Calculated properties

scheelite-type NH4ReO4 (I41/a) by r2SCAN+rVV10 -> net moment 0.00 μB per atom
Heusler AlMnRh<sub>2</sub> by r2SCAN+rVV10 -> energy of formation -0.84 eV per atom